Simulation summary

We ran transition-state theory on optB88-vdW//r2SCAN+rVV10 on tetrakis(dimethylamido)hafnium adsorbed on a full inhibitor layer of (dimethylamino)trimethylsilane (bound by SiMe3(NMe2) + H* → SiC3H9* + C2H7N; 0.7 per nm²) on amorphous SiO$_{2}$ with a methylated surface, used as a model of SiOCH, having 2.8 Si-CH$_{3}$ and 1.4 OH per square nanometer (10 Pa gas pressure, 1.45 nm² cell) (remark: not checked against measurements; one patch of a glass that a learned potential made; the slab may have a lower form; with estimated vibrations) and found that its log10 of the equilibrium site occupancy (fraction of sites) by the intact molecule at 250 °C, neglecting reactions is -4.9.

When H2O adsorbed on a full inhibitor layer of acetylacetone (enol) (bound by Hacac → C5H7O2* + ½ H2; 2.5 per nm²) on bare Ru(0001) surface (10 Pa gas pressure, 1.57 nm² cell) is calculated with transition-state theory on r2SCAN+rVV10 (remark: this method missed its lab check on layers' densities and losses), the log10 of the equilibrium site occupancy (fraction of sites) by the intact molecule at 250 °C, neglecting reactions is -6.8.

We ran transition-state theory on rev-vdW-DF2//r2SCAN+rVV10 on MoF6 adsorbed on a full inhibitor layer of aniline (bound by aniline → C6H6N* + ½ H2; 4.5 per nm²) on bare TiN(100) (1.78 nm² cell, gas at 10 Pa) (remark: not checked against measurements; it binds more strongly between the inhibitors; the adsorbed precursor is ionized, so this holds only at about one per cell; with estimated vibrations) and found that its log10 of the equilibrium site occupancy (fraction of sites) by the intact molecule at 400 °C, neglecting reactions is -5.5.

When tetrakis(dimethylamido)hafnium adsorbed on a full inhibitor layer of methoxytrimethylsilane (bound by SiMe3(OMe) → SiC4H11O* + ½ H2; 2.7 per nm²) on bare W(110) surface (10 Pa gas pressure, 1.48 nm² cell) is calculated with transition-state theory on r2SCAN+rVV10 (remark: not checked against measurements; with estimated vibrations), the log10 of the equilibrium site occupancy (fraction of sites) by the intact molecule at 250 °C, neglecting reactions is -9.7.

We ran transition-state theory on HSE06-D3(BJ)//r2SCAN+rVV10 on MoCl5 adsorbed on a full inhibitor layer of butylamine (bound by BuNH2 → C4H11N*; 1.7 per nm²), less one molecule per cell, on a-Si$_{3}$N$_{4}$ with 4.3 NH$_{2}$/nm² and 4.3 NH/nm² (10 Pa gas pressure, 1.16 nm² cell) (remark: not checked against measurements; a better pose may have been missed; one patch of a glass that a learned potential made; the slab has a lower form; with estimated vibrations) and found that its log10 of the equilibrium site occupancy (fraction of sites) by the intact molecule at 400 °C, neglecting reactions is -1.2.

We ran transition-state theory on rev-vdW-DF2//r2SCAN+rVV10 on MoO2Cl2 adsorbed on a full inhibitor layer of butyl(dimethylamino)dimethylsilane (bound by SiMe2(nBu)(NMe2) + H* → SiC6H15* + C2H7N; 2.7 per nm²) on OH-terminated amorphous Al$_{2}$O$_{3}$ (7.2 OH nm⁻²) (10 Pa gas pressure, 1.11 nm² cell) (remark: not checked against measurements; one patch of a glass that a learned potential made; the slab has a lower form; with estimated vibrations) and found that its log10 of the equilibrium site occupancy (fraction of sites) by the intact molecule at 400 °C, neglecting reactions is -10.6.

We ran transition-state theory on r2SCAN+rVV10 on pentanenitrile adsorbed on bare Mo(110) surface (10 Pa gas pressure, 1.12 nm² cell) and found that its log10 of the equilibrium site occupancy (fraction of sites) by the intact molecule at 250 °C, neglecting reactions is 0.0.

We ran transition-state theory on HSE06-D3(BJ)//r2SCAN+rVV10 on (cyclopentadienyl)tris(dimethylamido)hafnium adsorbed on a full inhibitor layer of trimethoxy(propyl)silane (bound by Si(nPr)(OMe)3 + H* → SiC5H13O2* + CH4O; 2.5 per nm²), less one molecule per cell, on OH-terminated amorphous HfO$_{2}$ (6.7 OH nm⁻²) (10 Pa gas pressure, 1.19 nm² cell) (remark: not checked against measurements; one patch of a glass that a learned potential made; with estimated vibrations) and found that its log10 of the equilibrium site occupancy (fraction of sites) by the intact molecule at 250 °C, neglecting reactions is -5.2.